Task: estimate the r2SCAN+rVV10 result for β-Si3N4(0001) with 6.0 OH and 6.0 NH per nm², after adsorbing 2.7 HCl per nm² (1.50 nm² supercell) (remark: a rebuilt layer, which a real surface needn't reach; the starting surface has a lower form).
Answer: mean Bader charge before the modification (surface Si bonded to 1 Cl of the added atoms) 3.22 e, mean Bader charge after the modification (surface Si bonded to 1 Cl of the added atoms) 3.18 e, mean length of the intact back bonds to N before the modification (surface Si bonded to 1 Cl of the added atoms) 1.735 Å and mean length of the intact back bonds to N after the modification (surface Si bonded to 1 Cl of the added atoms) 1.720 Å

Task: estimate the r²SCAN result for a Zn atom (with a share of the trapped electrons; neighbours O at 1.95, 1.96 and 2.07 Å; nearest metal Zn at 2.45 Å; 1.98 Å from the defect) at an O vacancy holding one H (charge -1; as H on metal; the missing O was bonded to 1 Ga and 3 Zn; nearest metals Zn at 1.7 Å, Ga at 1.9 Å, Zn at 1.9 Å, Zn at 2.0 Å and Zn at 3.5 Å) in a-GaZnO (Ga:Zn = 1:2) (remark: such values missed their lab check; a learned potential made the glass; it may ionize in a larger cell; metals trap two of the electrons, and in HSE06 such forms are almost never as stable as charge +1).
Answer: quadrupole coupling C_Q of ⁶⁷Zn 17.9 MHz and field-gradient asymmetry η 0.41

Task: estimate the r²SCAN result for an O atom (bonded to 3 Ga; 3.07 Å from the defect) at interstitial H (charge +1; as a hydroxyl; nearest metals Ga at 2.4 Å, Ga at 2.4 Å, Ga at 2.6 Å, Zn at 2.7 Å and Zn at 3.1 Å) in a-GaZnO (Ga:Zn = 5:1) (remark: such values missed their lab check; a learned potential made the glass).
Answer: quadrupole coupling C_Q of ¹⁷O 5.76 MHz and field-gradient asymmetry η 0.26

Q: What does r²SCAN give for interstitial N in diamond cubic Si (Fd-3m) (charge -1) (remark: rough, as an atom is too loosely held to be harmonic; its structure depends on the supercell's size)?
A: The on-site force constant of N (softest direction) is 0.7 eV/Å², the on-site force constant of N (intermediate direction) is 6.3 eV/Å² and the on-site force constant of N (stiffest direction) is 61.9 eV/Å².

Task: estimate the harmonic transition-state theory on r2SCAN+rVV10//rev-vdW-DF2 result for the reaction SiH2I2* → SiH2I* + I* on Si-terminated tetragonal WSi2(112) precovered with 4.0 N(CH3)2 per nm² (1.24 nm² cell) (remark: the same calculation in rev-vdW-DF2 missed its lab check on clean surfaces' barriers; the barrier may be too high, as the path starts above the reactants' lowest state; the saddle has no imaginary mode on a rigid slab; the layer rearranges into a higher form than its reference, and a lower one may exist).
Answer: log10 of the forward rate constant in s⁻¹ (200 °C) 3.8, log10 of the forward rate constant in s⁻¹ (300 °C) 5.2, log10 of the forward rate constant in s⁻¹ (400 °C) 6.2, log10 of the backward rate constant in s⁻¹ (300 °C, per site at unit coverages) -3.4 and log10 of the reaction probability per collision from the gas (300 °C, if the layer doesn't block it) -8.2

Task: estimate the r2SCAN ΔSCF on r2SCAN+rVV10 geometries result for a Cl atom (in Cl3W; bonded to W, and to 2 W of the surface) of the adsorbed product of the step WCl4* → WCl3* + Cl* (earlier: WCl5 dissociates at its bond to Cl) on W(110) (clean surface) (at a coverage of 0.88/nm²) (remark: its lab check passed, but had no case like this; the product may have lower forms).
Answer: core-level Cl 2p3/2 binding energy (from the Fermi level, calibrated to one measured line) 199.49 eV

Task: estimate the r2SCAN+rVV10 result for a loss peak (mostly the bend of OH bonded to In and Si) in the infrared difference spectrum (after less before, reacting groups only, field normal to the surface, 20 cm-1 line width) of the step In-O-H* + HfCl4 → In-O-HfCl3* + HCl (earlier: InMe3 binds at O-H and loses Me as CH4, then H2O replaces the grafted group's Me with OH, releasing CH4 (twice)) on α-cristobalite SiO2(101) with 4.9 single silanols per nm² (1.6 nm² cell) (remark: not checked against measurements; the product may have lower forms).
Answer: infrared intensity lost (per cell, as that of one line of the same height) 120 km/mol

Task: estimate the DD-PBE0 on HSE06 geometries result for the complex formed by chlorine incorporated on the carbon sublattice and boron incorporated on the carbon sublattice (ClC–BC) in 4H-SiC (4H polytype, charge -1, spin 1/2, on the hexagonal site of C and the quasi-cubic site of C, about C1 symmetry, nucleus: B with 4 Si at 1.86 to 1.93 Å, part of the defect, 5.34 Å from the atom with the most spin).
Answer: isotropic ¹¹B hyperfine coupling a 0.01 MHz, axial ¹¹B hyperfine coupling b (A∥ = a + 2b) 0.22 MHz, quadrupole coupling eQVzz/h of ¹¹B -0.38 MHz and net spin on the atom (in its Voronoi cell) 0.002 electrons

Task: estimate the PBEsol (partly with r2SCAN force constants) + T-matrix and Boltzmann transport result for platinum incorporated on the aluminum sublattice (PtAl) in sapphire (Al2O3) (q = -3, Pt relaxed off-site, no electron–phonon scattering, defect density 1e20 cm⁻³, isotropic average) (remark: the same calculation in r2SCAN missed its lab check on dopants that give free carriers; the defect's scattering is probably a little low; may not be converged in the phonon mesh).
Answer: lattice thermal conductivity at 300 K (free paths limited by boundaries to 20 nm) 8.77 W/(m K), lattice thermal conductivity at 300 K (free paths limited by boundaries to 100 nm) 12.0 W/(m K) and lattice thermal conductivity at 300 K (free paths limited by boundaries to 1000 nm) 15.5 W/(m K)

Task: estimate the GGA-PBEsol result for F diffusion along the Σ3 (111)[1-10] symmetric tilt grain boundary in fcc Rh (remark: the same calculation in r2SCAN missed its lab check).
Answer: activation energy including any defect formation (along [1-10]) 2.45 eV, activation energy including any defect formation (along [11-2]) 2.45 eV, activation energy in the easiest direction minus the bulk's -0.02 eV and activation energy in the easiest direction minus the bulk's, plus the segregation energy -0.19 eV

Task: estimate the RPBE//rev-vdW-DF2 result for the reaction RuCp2* → Ru(Cp)* + (Cp)* on Ru(10-15) precovered with 8.9 O per nm² (supercell area of 1.69 nm²) (remark: the layer has a lower arrangement that the search missed; the layer rearranges into a higher form than its reference, and a lower one may exist; the search may have missed a lower arrangement of the layer).
Answer: energy of the transition state relative to the gas-phase reactant 1.57 eV and energy of the transition state less that on the clean surface, both relative to the gas 2.03 eV

Task: estimate the binary-encounter-Bethe (BEB) theory on G0W0 levels//ωB97X-D3(BJ) result for gaseous BF3(NH3) (name: amminetrifluoroboron) (remark: not checked against measurements).
Answer: electron energy at the peak of the ionization cross section 106 eV

Q: What does PBE0-D3(BJ)//ωB97X-D3(BJ) give for gaseous BCpMe2 (name: (cyclopentadienyl)dimethylborane) (remark: not checked against measurements)?
A: The vertical ionization energy is 8.26 eV, the adiabatic ionization energy is 7.90 eV, the adiabatic electron affinity is 0.20 eV and the anion vertical detachment energy is 0.75 eV.

Task: estimate the harmonic transition-state theory on rev-vdW-DF2 result for the reaction HCO* → CH* + O* on Al-terminated D023-ZrAl3(110) (remark: this method missed its lab check on barriers).
Answer: log10 of the forward rate constant in s⁻¹ (200 °C) 10.7, log10 of the forward rate constant in s⁻¹ (300 °C) 11.2, log10 of the forward rate constant in s⁻¹ (400 °C) 11.5 and log10 of the backward rate constant in s⁻¹ (300 °C, per site at unit coverages) -6.7

Task: estimate the r2SCAN+rVV10 result for Re6 adsorbed on single-layer 1T-HfS2 (lowest-energy non-flat-lying structure) (remark: the program warned about an electronic state).
Answer: shortest Re-Re distance within the cluster 2.43 Å, shortest distance to a surface S atom 2.38 Å, net Bader charge on the cluster 1.58 e, net Hirshfeld spin moment on the cluster 1.5 μB and adhesion energy against the free cluster frozen in this shape (positive if bound) 6.70 eV

Q: What does r2SCAN+rVV10 give for S at the coincidence interface of Cu(111) with two sheets of 2H-MoS2 (one solute atom per 1.04 nm², matched at 19:12 surface cells, rotated by 6.6°, MoS2 strained by -0.2% and -0.2%) (remark: not checked against measurements; an idealized interface, with no sites tried inside the MoS2)?
A: The segregation energy from a substitutional site in bulk Cu (negative if bound) (most stable site) is -1.03 eV.